Q: What does transition-state theory on r2SCAN+rVV10 give for dicarbonyl(cyclopentadienyl)(ethyl)ruthenium adsorbed on bare W(110) (1.13 nm² cell)?
A: The Arrhenius activation energy of molecular desorption (250 °C) is 4.55 eV, the log10 of the prefactor of molecular desorption in s⁻¹ (250 °C) is 20.9, the log10 of the rate constant of molecular desorption in s⁻¹ (150 °C) is -33.3, the log10 of the rate constant of molecular desorption in s⁻¹ (250 °C) is -22.9, the log10 of the rate constant of molecular desorption in s⁻¹ (350 °C) is -15.9 and the log10 of the rate constant of molecular desorption in s⁻¹ (450 °C) is -10.9.

Q: What does transition-state theory on ωB97M-V//r2SCAN+rVV10 give for bis(ethylcyclopentadienyl)ruthenium adsorbed on a full inhibitor layer of ethanol (bound by EtOH + OH* → C2H5O* + H2O; 5.4 per nm²), less one molecule per cell, on amorphous Al$_{2}$O$_{3}$ with 7.2×10¹⁴ OH/cm² (1.11 nm² periodic slab model) (remark: not checked against measurements; one patch of a glass that a learned potential made; the slab has a lower form; with estimated vibrations)?
A: The Arrhenius activation energy of molecular desorption (250 °C) is 0.87 eV, the log10 of the rate constant of molecular desorption in s⁻¹ (150 °C) is 7.8, the log10 of the rate constant of molecular desorption in s⁻¹ (250 °C) is 9.9 and the log10 of the rate constant of molecular desorption in s⁻¹ (350 °C) is 11.2.

Q: What does transition-state theory on r2SCAN+rVV10 give for bis(ethylcyclopentadienyl)ruthenium adsorbed on a full inhibitor layer of butanal (bound by butanal → C4H7O* + ½ H2; 3.8 per nm²) on bare Ru(0001) (1.57 nm² cell) (remark: not checked against measurements; with estimated vibrations)?
A: The Arrhenius activation energy of molecular desorption (250 °C) is 0.71 eV, the log10 of the prefactor of molecular desorption in s⁻¹ (250 °C) is 18.2, the log10 of the rate constant of molecular desorption in s⁻¹ (150 °C) is 9.8, the log10 of the rate constant of molecular desorption in s⁻¹ (250 °C) is 11.4 and the log10 of the rate constant of molecular desorption in s⁻¹ (350 °C) is 12.5.

Q: What does transition-state theory on rev-vdW-DF2//r2SCAN+rVV10 give for CF3COOH adsorbed on pristine (100) surface of TiN (1.16 nm² periodic slab model) (remark: not checked against measurements)?
A: The Arrhenius activation energy of molecular desorption (250 °C) is 1.21 eV, the log10 of the rate constant of molecular desorption in s⁻¹ (150 °C) is 3.8, the log10 of the rate constant of molecular desorption in s⁻¹ (250 °C) is 6.6, the log10 of the rate constant of molecular desorption in s⁻¹ (350 °C) is 8.5 and the log10 of the rate constant of molecular desorption in s⁻¹ (450 °C) is 9.8.

Q: What does transition-state theory on rev-vdW-DF2//r2SCAN+rVV10 give for aniline adsorbed on aminated (001) surface of monoclinic HfO$_{2}$ with bridging NH$_{2}$ and OH densities of 3.8 and 3.8 nm⁻², respectively (1.06 nm² periodic slab model) (remark: not checked against measurements; the slab has a lower form)?
A: The Arrhenius activation energy of molecular desorption (250 °C) is 0.70 eV, the log10 of the rate constant of molecular desorption in s⁻¹ (150 °C) is 9.5, the log10 of the rate constant of molecular desorption in s⁻¹ (250 °C) is 11.1, the log10 of the rate constant of molecular desorption in s⁻¹ (350 °C) is 12.1 and the log10 of the rate constant of molecular desorption in s⁻¹ (450 °C) is 12.9.

Task: estimate the transition-state theory on ωB97M-V//r2SCAN+rVV10 result for HfCl4 adsorbed on a full inhibitor layer of 1,2,4-triazole (bound by triazole + OH* → C2H2N3* + H2O; 3.4 per nm²) on amorphous SiO$_{2}$ with 4.1×10¹⁴ OH/cm² (1.45 nm² periodic slab model) (remark: not checked against measurements; one patch of a glass that a learned potential made; the slab has a lower form; with estimated vibrations).
Answer: Arrhenius activation energy of molecular desorption (250 °C) 1.75 eV, log10 of the rate constant of molecular desorption in s⁻¹ (150 °C) -2.9, log10 of the rate constant of molecular desorption in s⁻¹ (250 °C) 1.1 and log10 of the rate constant of molecular desorption in s⁻¹ (350 °C) 3.8

Task: estimate the transition-state theory on rev-vdW-DF2//r2SCAN+rVV10 result for bis(ethylcyclopentadienyl)ruthenium adsorbed on a full inhibitor layer of methanesulfonic acid (bound by MeSO3H + NH2* → CH3SO3* + NH3; 3.4 per nm²) on amorphous Si$_{3}$N$_{4}$ with surface densities of 4.3 NH$_{2}$ and 4.3 NH per nm² (1.16 nm² periodic slab model) (remark: not checked against measurements; one patch of a glass that a learned potential made; the slab has a lower form; with estimated vibrations).
Answer: Arrhenius activation energy of molecular desorption (250 °C) 0.57 eV, log10 of the rate constant of molecular desorption in s⁻¹ (150 °C) 11.4 and log10 of the rate constant of molecular desorption in s⁻¹ (250 °C) 12.8

Q: What does transition-state theory on rev-vdW-DF2//r2SCAN+rVV10 give for tetrakis(dimethylamido)hafnium adsorbed on a full inhibitor layer of acetic acid (bound by AcOH → C2H3O2* + H*; 3.2 per nm²), less one molecule per cell, on bare (001) face of TiSi$_{2}$ in the C54 structure (Strukturbericht notation) (1.57 nm² periodic slab model) (remark: not checked against measurements; the slab has a lower form; with estimated vibrations)?
A: The Arrhenius activation energy of molecular desorption (250 °C) is 1.43 eV, the log10 of the rate constant of molecular desorption in s⁻¹ (150 °C) is 7.1, the log10 of the rate constant of molecular desorption in s⁻¹ (250 °C) is 10.3 and the log10 of the rate constant of molecular desorption in s⁻¹ (350 °C) is 12.5.